DFT (PBEsol) predicts that Ir$_{2}$PtGa$_{3}$ in P4/mmm has a density of electronic states g(E) within roughly 0.2 eV on either side of the Fermi level of 0.507 states/eV per atom. PBEsol+SOC predicts that BaLaMn$_{2}$S$_{5}$ in P4/mmm (at a pressure of 4 GPa) has a density of electronic states g(E) within roughly 0.2 eV on either side of the Fermi level of 0.423 states/eV per atom, a largest atomic spin magnetic moment of 3.171 μ_B and a highest atom-resolved orbital moment m$_{L}$ in absolute value of 0.013 μ_B. DFT (PBEsol) predicts that PdPt$_{2}$NiGe$_{2}$ in P3m1 (uniaxial [1-100] strain of +1.5%) has a density of electronic states g(E) within roughly 0.2 eV on either side of the Fermi level of 0.409 states/eV per atom, a strain energy E$_{s}$ of 1.390 meV atom⁻¹ and an applied uniaxial stress (σ > 0 for tension) of 1.990 GPa. LDA (VWN) gives Sc2AlSi2 in Immm a density of electronic states g(E) within roughly 0.2 eV on either side of the Fermi level of 0.507 states/eV per atom. DFT (PBEsol) gives FeCo$_{2}$Ni in I-4m2 (-0.8% (001) biaxial strain) a density of electronic states g(E) within roughly 0.2 eV on either side of the Fermi level of 0.856 states/eV per atom, a Fermi velocity averaged over the Fermi surface of 3.179 10⁵ m/s, a spin polarization near the Fermi level of -54.80 %, a largest atomic spin magnetic moment of 2.541 μ_B, an E$_{MAE}$ (easy axis > 0) of 0.044 meV atom⁻¹ and a magnetocrystalline anisotropy energy density (positive for an easy axis) of 0.673 MJ/m³. DFT-LDA predicts that α-Ti (remark: doubtful: the average over energy may be far from the value at the Fermi level itself, and can even change the other way) has a density of electronic states g(E) within roughly 0.2 eV on either side of the Fermi level of 1.219 states/eV per atom. HSE06 hybrid DFT predicts that LaZr in Pm-3m (remark: doubtful) has a density of electronic states g(E) within roughly 0.2 eV on either side of the Fermi level of 1.010 states/eV per atom and a Fermi velocity averaged over the Fermi surface of 3.668 10⁵ m/s. DFT-LDA predicts that Mn$_{2}$PtPdNi$_{2}$ in P4/mmm has a density of electronic states g(E) within roughly 0.2 eV on either side of the Fermi level of 1.339 states/eV per atom, a spin polarization near the Fermi level of 7.71 %, a largest atomic spin magnetic moment of 3.223 μ_B and an orbital part of the moment on the most strongly magnetic element of 0.014 μ_B. DFT (PBEsol) gives YNi$_{3}$B$_{2}$ in P6/mmm (keeping the YRh$_{3}$B$_{2}$ lattice) a density of electronic states g(E) within roughly 0.2 eV on either side of the Fermi level of 0.711 states/eV per atom, an arithmetic mean of the Voigt and Reuss shear moduli of 52.25 GPa, a Hill-averaged Young's modulus of 130.7 GPa, an elastic stiffness coefficient c$_{11}$ of 142.4 GPa, an elastic stiffness coefficient c$_{12}$ of 33.41 GPa and an elastic stiffness coefficient c$_{13}$ of 76.26 GPa. WC predicts that Sr$_{2}$Zn$_{3}$Ga$_{4}$Pb in P-4m2 has a density of electronic states g(E) within roughly 0.2 eV on either side of the Fermi level of 0.333 states/eV per atom. DFT (PBEsol) gives AuPd$_{2}$InSn$_{4}$ in P-3m1 (keeping the AuCu$_{2}$InSn$_{4}$ lattice) a density of electronic states g(E) within roughly 0.2 eV on either side of the Fermi level of 0.374 states/eV per atom. HSE06 hybrid DFT predicts that Sc$_{2}$OsAg in P4/mmm has a density of electronic states g(E) within roughly 0.2 eV on either side of the Fermi level of 0.354 states/eV per atom and a Fermi velocity averaged over the Fermi surface of 7.239 10⁵ m/s. r2SCAN meta-GGA predicts that Co$_{2}$AgAl in P4/mmm has a density of electronic states g(E) within roughly 0.2 eV on either side of the Fermi level of 0.732 states/eV per atom, a Fermi velocity averaged over the Fermi surface of 3.253 10⁵ m/s, a spin polarization near the Fermi level of -56.25 % and a largest atomic spin magnetic moment of 1.500 μ_B. MS2 gives Ti$_{3}$Pd$_{5}$ in P4/mmm (uniaxial [100] strain of -1.2%) a density of electronic states g(E) within roughly 0.2 eV on either side of the Fermi level of 0.630 states/eV per atom. DFT (PBEsol) predicts that Ni$_{2}$AgCu$_{5}$ in C2/m (uniaxial [001] strain of +3%) has a density of electronic states g(E) within roughly 0.2 eV on either side of the Fermi level of 0.559 states/eV per atom, a largest atomic spin magnetic moment of 0.000 μ_B, a strain energy E$_{s}$ of 5.338 meV atom⁻¹ and an applied uniaxial stress (σ > 0 for tension) of 4.950 GPa. DFT-LDA gives Hg2TeS in P4/mmm a density of electronic states g(E) within roughly 0.2 eV on either side of the Fermi level of 0.518 states/eV per atom and a Fermi velocity averaged over the Fermi surface of 6.315 10⁵ m/s.